Computed values

Q: What does DD-PBE0 on HSE06 geometries give for Fe on Ge's site in rutile GeO2 (space group P42/mnm) (charge 0, spin 1, about D2h symmetry, nucleus: Fe with 6 O at 1.87 to 1.88 Å, part of the defect and with the most spin) (remark: transition-metal guests' couplings missed their lab check; the orbital term is left out, and may be large)?
A: The isotropic ⁵⁷Fe hyperfine coupling a is -15.9 MHz and the axial ⁵⁷Fe hyperfine coupling b (A∥ = a + 2b) is 11.8 MHz.

Task: estimate the DD-PBE0 on HSE06 geometries result for B on Ga's site next to Fe on Ga's site in wurtzite GaN (space group P63mc) (charge +1, spin 3, about C1 symmetry, nucleus: Fe with 4 N at 1.94 to 2.06 Å, part of the defect and with the most spin) (remark: transition-metal guests' couplings missed their lab check; a state with opposed spins is lower; not HSE06's ground state; the orbital term is left out, and may be large).
Answer: isotropic ⁵⁷Fe hyperfine coupling a -12.1 MHz and axial ⁵⁷Fe hyperfine coupling b (A∥ = a + 2b) -0.15 MHz

Task: estimate the hybrid DFT (HSE06) result for the complex formed by Fe replacing Ga and Zn replacing Ga in β-Ga<sub>2</sub>O<sub>3</sub> (space group C2/m) (charge +1, spin 3/2, on the Ga site with 4 O at a mean 1.84 Å and the Ga site with 6 O at a mean 2.00 Å, about C1 symmetry, nucleus: Fe with 6 O at 1.72 to 2.00 Å, part of the defect and with the most spin) (remark: transition-metal guests' couplings missed their lab check; the ground state is unsure; the orbital term is left out, and may be large).
Answer: isotropic ⁵⁷Fe hyperfine coupling a -13.8 MHz and axial ⁵⁷Fe hyperfine coupling b (A∥ = a + 2b) 1.15 MHz